Computed values

1. bare Mo(110) against amorphous Si3N4 having 4.3 NH2 and 4.3 NH sites per nm², initial uptake of MoCl5 after the inhibitor pivalic acid (100 Pa; a full layer wherever it stays), precursor pressure at the surface 10 Pa: transition-state theory on rev-vdW-DF2//r2SCAN+rVV10 (no better than guessing on published processes) (remark: this method missed its lab check on sticking probabilities; first steps on ideal surfaces, not a film's selectivity; one patch of a glass that a learned potential made; the limits are for a further step that takes 1 s or no time; the slab has a lower form; this approach missed its lab check on selectivity; uptake on Si3N4 may be too low) lower limit of log10 r_uptake(Mo(110)) − log10 r_uptake(Si3N4) at 250 °C 52.3, upper limit of the common logarithm of the uptake rate on Mo(110) divided by that on Si3N4, 250 °C 56.2